Simulation summary

IrScYZn in F-43m was studied in DFT (r2SCAN), where its mean atomic volume equals 19.2 Å³ per atom.